DFT results

Q: What does transition-state theory on rev-vdW-DF2//r²SCAN+rVV10 (no better than guessing on published processes) give for the initial uptake of bis(cyclopentadienyl)dimethylhafnium after the inhibitor (dimethylamino)trimethylsilane (100 Pa; a layer with a one-molecule gap in each cell wherever it stays) on bare tungsten(110) versus amorphous SiO2, OH coverage 4.1 nm⁻² (precursor partial pressure 10 Pa) (remark: this method missed its lab check on sticking probabilities; first steps on ideal surfaces, not a film's selectivity; one patch of a glass that a learned potential made; the slab has a lower form; this approach missed its lab check on selectivity; uptake on SiO2 is rough; uptake on W(110) may be too high)?
A: The log10 of the uptake rate on W(110) over that on SiO2 (150 °C) is 11.5 and the log10 of the uptake rate on W(110) over that on SiO2 (250 °C) is 9.6.